Compound	Space group	Case	Functional	Remark	Result
β-Li₂BeSiO₄(010) slab	-	O termination above LiBe, O and O, from the bulk band edges	DFT-HSE06	-	EA -0.14 eV
brucite-type Ni(OH)₂(0001) slab	-	H termination above O, from the bulk band edges	r2SCAN+U+rVV10	-	ionization potential (IP) 3.51 eV
CsPrS2	R-3m	Cs on Pr's site	r2SCAN+rVV10 with HSE06 band edges	further charges may be stable	PL FWHM (300 K, electron capture, initial charge -1) 0.40 eV
m-ZrO₂	-	Fᵢ defect	PBE0	F_i(+1) can rearrange into a lower defect; the host may rearrange around F_i(0); F_i can rearrange into a lower defect	transition level ε(+/0) measured from the VBM 0.90 eV
Ca₂CuF₈(110) slab	C2/m, No. 12	F termination above F and Cu and, on the other side, F termination above Ca	DFT-r2SCAN	The electron affinity lies outside the usual range, so it may be wrong	surface energy γ̄ (mean of top and bottom surfaces) 0.57 J/m2; average of the principal surface stresses (mean of both faces, tension positive) 0.3 N/m
Li₈N₂Se	I4₁md, No. 109	Liᵢ defect, optimal growth conditions for forming the defect	r2SCAN with HSE06 band edges	-	defect formation energy at mid-gap 0.52 eV
alpha-B	R3̄m, No. 166	Si_B defect, 18h site at (0.14, 0.86, 0.14)	r2SCAN with HSE06 band edges	-	ZPL energy for hole capture by the 0 charge state 1.12 eV; Franck–Condon relaxation energy on hole trapping by the 0 charge state 0.53 eV; mean phonon energy ħω for hole capture at q = 0 70 meV; lower bound to the Huang-Rhys S factor for hole capture at a centre in charge state 0 7.6; classical NMP hole-capture barrier (initial charge state 0) 0.16 eV; vertical emission energy for radiative hole capture by the 0 state 0.58 eV
Nb₂Ru(0001) slab	P3̄m1, No. 164	Nb termination above Ru, Nb and Nb and, on the other side, Ru termination above Nb and Nb	DFT-r2SCAN	-	surface energy γ̄ (mean of top and bottom surfaces) 2.64 J/m2; average of the principal surface stresses (mean of both faces, tension positive) 1.2 N/m
Y4As2TeSe	P2/m	(111) surface, ending in Y4As2TeSe over Y4As2TeSe	r2SCAN+rVV10	-	surface energy σ 0.77 J/m2
La3GaOS5	Pnma	(001) surface, ending in GaS over S and La, from the bulk band edges	DFT-r2SCAN	-	EA 5.17 eV
4H-GaSe	-	I_Se defect, on the 2a site, fractional coordinates 0, 0, 0.36	r2SCAN+rVV10 with HSE06 band edges	-	ZPL energy for hole capture by the 0 charge state 1.27 eV; Franck–Condon relaxation energy on hole trapping by the 0 charge state 0.71 eV; mean phonon energy ħω for hole capture at q = 0 15 meV; lower bound to the Huang-Rhys S factor for hole capture at a centre in charge state 0 47.0; classical NMP hole-capture barrier (initial charge state 0) 0.11 eV; vertical emission energy for radiative hole capture by the 0 state 0.57 eV
elpasolite Rb₂KFeF₆(111) slab	-	a half layer of K termination above Rb	r2SCAN+U	-	site-projected magnetic moment of the outermost Fe atoms 4.06 μB
CaPd₄Ag(111) slab	F4̄3m, No. 216	3 Pd termination above Ca	DFT-r2SCAN	-	workfunction 5.11 eV
CoF2	P42/mnm	neutral F vacancy, F-rich	r2SCAN+U	-	ΔE_f 5.87 eV
columbite-type CaNb₂O₆(100) slab	-	O termination above Nb	DFT-r2SCAN	-	filled surface-state position with respect to the VB maximum 0.32 eV; lowest empty surface level below the bottom of the conduction band 0.11 eV; mean of the two principal surface stresses (tension positive) -1.6 N/m
ZrTe₃(101) slab	P2₁/m, No. 11	Te termination above Te and Te	r2SCAN+rVV10	-	mean of the two principal surface stresses (tension positive) 0.0 N/m